With DFT (r2SCAN), we obtain for orthorhombic MoW4Nb2Ta (Pmmm, orthorhombic) an electronic density of states near the Fermi level (within about 0.4 eV) of 0.510 states/eV per atom. Calculations on Se substituting for S (site 2 of 3) in NbW2S3Te3 (Cm) (1 in 9) with rVV10 yield an electronic density of states near the Fermi level (within about 0.4 eV) of 0.371 states/eV per atom. With LAK, we obtain for Ca2Pd3Al4Ge (P-4m2) an electronic density of states near the Fermi level (within about 0.4 eV) of 0.429 states/eV per atom. Calculations on orthorhombic PbIr (Cmcm, orthorhombic) with BEEF-vdW yield an electronic density of states near the Fermi level (within about 0.4 eV) of 0.693 states/eV per atom. Calculations on a neutral Ru vacancy (VRu) in cubic Pd7Ru (Fm-3m, cubic) (32-atom cell) with HLE17 yield an electronic density of states near the Fermi level (within about 0.4 eV) of 1.657 states/eV per atom. Calculations on V3Ag2SbS6 (P-62m) with HSEsol yield an electronic density of states near the Fermi level (within about 0.4 eV) of 0.454 states/eV per atom. With DFT-LDA, we obtain for W substituting for Cr (W_Cr) in tetragonal Mn3Cr2V (P4/mmm, tetragonal) (1 in 8) an electronic density of states near the Fermi level (within about 0.4 eV) of 1.384 states/eV per atom. Calculations on CaMg11Pd (C2/m) with LDA (VWN) yield an electronic density of states near the Fermi level (within about 0.4 eV) of 0.482 states/eV per atom. With DFT (PBEsol), we obtain for tetragonal Al3Rb2 (I4/mmm, tetragonal) an electronic density of states near the Fermi level (within about 0.4 eV) of 0.178 states/eV per atom. Calculations on neutral Rh on the Ta site (RhTa) in tetragonal NiRh2Ta (P4/mmm, tetragonal) (32-atom cell) with DFT (r2SCAN) yield an electronic density of states near the Fermi level (within about 0.4 eV) of 0.609 states/eV per atom, a spin polarization near the Fermi level of -35.79 %, a total magnetization of the cell of 8.979 μ_B and a largest local magnetic moment (spin contribution) of 1.303 μ_B. Calculations on Pb substituting for In (PbIn) in rhombohedral NiInF6 (R-3, rhombohedral) (1 in 4) with DFT (PBEsol) (remark: doubtful: the moment doesn't fit the electron count, so bands are partly filled on this k-mesh) yield an electronic density of states near the Fermi level (within about 0.4 eV) of 0.334 states/eV per atom, a spin polarization near the Fermi level of 11.25 %, a total magnetization of the cell of 5.715 μ_B and a largest local magnetic moment (spin contribution) of 1.749 μ_B. With DFT (PBEsol), we obtain for a neutral Sn interstitial (Sn_i) in orthorhombic SnNiMg14 (Amm2, orthorhombic) (32-atom cell) an electronic density of states near the Fermi level (within about 0.4 eV) of 0.407 states/eV per atom. With GAM, we obtain for monoclinic CoPdSb4 (P2_1/c, monoclinic) an electronic density of states near the Fermi level (within about 0.4 eV) of 0.530 states/eV per atom. With DFT (PBEsol), we obtain for tetragonal CuHfSc (I4mm, tetragonal) an electronic density of states near the Fermi level (within about 0.4 eV) of 1.139 states/eV per atom. With DFT (r2SCAN), we obtain for triclinic ZrHf2Sc8 (P-1, triclinic) an electronic density of states near the Fermi level (within about 0.4 eV) of 1.467 states/eV per atom. With mBEEF, we obtain for tetragonal Ga4Ba (I4/mmm, tetragonal) (remark: doubtful) an electronic density of states near the Fermi level (within about 0.4 eV) of 0.257 states/eV per atom. With rMS-RPBEl, we obtain for neutral In on the Cu site (InCu) in cubic InCu4Ag (F-43m, cubic) (24-atom cell) an electronic density of states near the Fermi level (within about 0.4 eV) of 0.341 states/eV per atom. Calculations on a neutral P vacancy (VP) in monoclinic Ga4N2PAs (Pm, monoclinic) (32-atom cell) with HISS yield an electronic density of states near the Fermi level (within about 0.4 eV) of 0.101 states/eV per atom. Calculations on Rh substituting for Al (RhAl) in hexagonal AlB2 (P6/mmm, hexagonal) (1 in 18) with DFT (PBEsol) yield an electronic density of states near the Fermi level (within about 0.4 eV) of 0.145 states/eV per atom. Calculations on trigonal CuCo (P3m1, trigonal) with hybrid DFT (HSE06) (remark: doubtful: the run may have ended in a false, metastable or unconverged electronic or spin state) yield an electronic density of states near the Fermi level (within about 0.4 eV) of 0.336 states/eV per atom, a spin polarization near the Fermi level of -37.23 % and a largest local magnetic moment (spin contribution) of 2.036 μ_B. With DFT (r2SCAN), we obtain for cubic FeTiBa2O6 (Fm-3m, cubic) an electronic density of states near the Fermi level (within about 0.4 eV) of 0.171 states/eV per atom, a spin polarization near the Fermi level of 85.92 % and a largest local magnetic moment (spin contribution) of 3.467 μ_B. With DFT (PBEsol), we obtain for MnAl (Pm-3m) an electronic density of states near the Fermi level (within about 0.4 eV) of 0.994 states/eV per atom, a spin polarization near the Fermi level of -75.88 %, a largest local magnetic moment (spin contribution) of 1.844 μ_B, an E_MAE (easy axis > 0) of 0.000 meV atom⁻¹, a MAE per unit volume (positive for easy-axis anisotropy) of 0.000 MJ/m³ and a μ_orb of the most magnetic element of 0.040 μ_B. Measurements on MnAl (phase not stated) find a magnetic anisotropy constant of 1.7 MJ/m³ (298 K). Measurements on MnAl (τ, P4/mmm) find an ordered moment of 1.94 μB (for Mn). With r²SCAN+rVV10, we obtain for CaNi8 (I4/mmm) an electronic density of states near the Fermi level (within about 0.4 eV) of 1.102 states/eV per atom, a spin polarization near the Fermi level of -73.47 % and a largest local magnetic moment (spin contribution) of 0.701 μ_B. Calculations on a neutral N interstitial (N_i) in hexagonal Nb3Ta2HfN6 (P-6m2, hexagonal) (48-atom cell) with hybrid DFT (HSE06) yield an electronic density of states near the Fermi level (within about 0.4 eV) of 0.158 states/eV per atom.